Simulation summary

Within r2SCAN+rVV10, SnZnRu2 [P6_3/mmc] is found to have a compression modulus of 168 GPa.
Within r2SCAN, GaMnCa2O5 [Ima2] is found to have a rigidity modulus of 62 GPa and a Young's modulus (Y) of 162 GPa.
γ-copper monoiodide [F-43m] was studied in r2SCAN+rVV10, where its formation energy equals -0.17 eV atom⁻¹. Experiment gives it a formation enthalpy of -0.351 eV/atom (298.15 K).
Within r2SCAN, a neutral vacant O site in TaMg2Ag3O6 [P6_3/mcm] is found to have a change in net spin moment caused by a single vacancy of 0.00 μ_B.
Within r2SCAN, Ti3Ba4O10 [Fmm2] is found to have a mass density of 5.95 g cm⁻³, a ΔE vs. competing phases of 4 meV per atom and a cohesive energy per atom of 6.32 eV atom⁻¹.
AlSi2S [P-3m1] was studied in r2SCAN, where its rigidity modulus equals 25 GPa and its Young's modulus (Y) equals 61 GPa.
SnNi6Sb [Pmm2] was studied in derived from VASP (r2SCAN), and from the RPA on the lowest face (on RPBE's orbitals, with r2SCAN's relaxation), where its shear modulus × atomic spacing / surface energy (RPA) equals 10.4.
TlSbO3 [P2_13] was studied in r2SCAN, where its calculated band-gap energy equals 1.04 eV.
Co2MnTa [Fm-3m] was studied in r2SCAN, where its rigidity modulus equals 102 GPa and its Young's modulus (Y) equals 262 GPa.
Within HSE06, Ba20OTe19 [P-1] is found to have a calculated band-gap energy of 2.35 eV.
Within r2SCAN, Pt4Sn3Sb [P63/mmc] is found to have a cell volume per atom of 20.4 A^3/atom.
Ba2LiKB12Se2 [C222_1] was studied in r2SCAN, where its cell volume per atom equals 14.1 A^3/atom.